* rhombohedral germanium monotelluride, -1.2% (0001) biaxial strain: r2SCAN strain normal to the (0001) plane 1.480 %
* YCd (Pm-3m): PET-OMAD-S (machine-learned potential) shear modulus (Hill average) 24.02 GPa, Young's modulus (Hill average) 63.29 GPa, elastic constant C11 72.76 GPa, elastic constant C12 50.40 GPa, elastic constant C44 39.82 GPa, Poisson's ratio (Hill average) 0.318
* L10 titanium monoaluminide, under 10 GPa: MACE-MPA-0 (machine-learned potential) (remark: without LO-TO splitting) highest zone-center phonon 326 cm⁻¹
* C (Fd-3m), +2% biaxial strain in the (001) plane: GW (G0W0@PBE) calculated band gap 4.71 eV; vs measured: unstrained C (diamond, Fd-3m): band gap 5.33 eV (indirect)
* MgZnSSe (Pmm2), +1.6% biaxial strain in the (010) plane: GLLB-SC hole mass (harmonic mean over directions) 0.506 m_e
* NbRuRhCu (P4mm), on the lattice of NbRuRhAl: PBE density of states within about 0.2 eV of the Fermi level 0.640 states/eV per atom, mean Fermi velocity 3.490 10⁵ m/s
* ZnO (zinc(II) oxide), -0.8% (0001) biaxial strain: PBEsol lattice constant a 3.206 Å, lattice constant c 5.258 Å, density 5.776 g/cm³, mean distance to the nearest neighbour 1.964 Å, shortest distance from O to its first shell of neighbours 1.964 Å, longest distance from O to its first shell of neighbours 1.970 Å; vs measured: unstrained ZnO (wurtzite, P63mc): a = 3.25, c = 5.21 Å (300 K); unstrained ZnO (zincite, P63mc): density 5.606 g/cm³
* In3P2As (I-4m2): HSE06@PBE calculated smallest direct gap 0.934 eV